First-principles data

[r2SCAN+U+rVV10] Na₂CoCl₄ in Pnma: calculated density = 2.40 g/cc, signed distance to the hull of all other phases (positive above) = 23 meV per atom
[PBE] PbSO₄ in I4₁/a: calculated density = 6.05 g/cc, E_coh per atom = 4.48 eV/atom [experiment: PbSO4 (Pnma): cohesive energy 2390.4 kJ/mol (standard enthalpy of atomisation at 298 K); PbSO4 (anglesite, Pnma): density 6.2 g/cm³ (given as specific gravity)]
[r2SCAN] NiSi in Pmmn: calculated density = 6.37 g/cc, signed distance to the hull of all other phases (positive above) = 61 meV per atom, E_coh per atom = 5.07 eV/atom, DOS at the Fermi level = 0.25 per eV per atom [experiment: NiSi (Pnma): density 5.927 g/cm³ (X-ray)]
[r2SCAN+rVV10] Al₂CrSe₂S₂ in C2/m: calculated density = 3.45 g/cc, signed distance to the hull of all other phases (positive above) = 67 meV per atom, E_coh per atom = 4.24 eV/atom
[r2SCAN+U] MnReCl₆ in R3̄: calculated density = 4.15 g/cc
[PBE] CaO₂ in P6/mmm: calculated density = 3.34 g/cc, signed distance to the hull of all other phases (positive above) = 716 meV per atom, E_coh per atom = 3.97 eV/atom, DOS at the Fermi level = 0.71 per eV per atom [experiment: CaO2 (I4/mmm): density 3.23 g/cm³]
[r2SCANh] Lu₃Hf₄Nb₃O₂₀ in P1̄: calculated density = 8.71 g/cc, signed distance to the hull of all other phases (positive above) = 17 meV per atom
[r2SCAN] MnAsO₄ in I4₁md: calculated density = 5.47 g/cc, E_coh per atom = 4.49 eV/atom, DOS at the Fermi level = 0.135 per eV per atom
[r2SCAN+rVV10] ZnGa₂Se₄ in P4̄2m: calculated density = 5.24 g/cc, E_coh per atom = 3.40 eV/atom [experiment: ZnGa2Se4 (phase not stated): density 5.215 g/cm³ (X-ray diffraction)]
[r2SCAN+U] Na₂NiFe₂O₅ in P2₁/m: calculated density = 4.76 g/cc, signed distance to the hull of all other phases (positive above) = 9 meV per atom
[r2SCAN] VOF in Pna2₁: calculated density = 4.44 g/cc, signed distance to the hull of all other phases (positive above) = 61 meV per atom, E_coh per atom = 5.71 eV/atom [experiment: VOF (rutile, P42/mnm): density 4.46 g/cm³ (directly observed density)]
[r2SCAN] LuFeNi₄ in F4̄3m: calculated density = 9.95 g/cc, signed distance to the hull of all other phases (positive above) = 92 meV per atom, E_coh per atom = 4.79 eV/atom, DOS at the Fermi level = 0.92 per eV per atom